{"compound": "O-deficient site (V_O) with added H close to the a-HfO₂/a-InGa₃Zn₂O₈ interface", "system": "2.5 Å deep in a-InGa₃Zn₂O₈, measured from interface 1", "method": "r2SCAN meta-GGA", "remark": "one site in one model; shallow levels aren't counted; the passivant doesn't stay bonded at the defect; includes a wider rearrangement of the stack", "lowest-formation-energy charge state across the whole amorphous InGa₃Zn₂O₈ band gap [e]": 3}
{"compound": "interstitial H near the interface of amorphous Al2O3 on amorphous InGa3Zn2O8", "system": "3.0 Å into the amorphous InGa3Zn2O8 from interface 2, bonded to 1 O at charge +1, bonded to 1 Ga + 1 In at charge -1", "method": "r2SCAN meta-GGA", "remark": "one site in one model; shallow levels aren't counted; its depth differs with its charge", "lowest-formation-energy charge state across the whole amorphous InGa₃Zn₂O₈ band gap [e]": 1}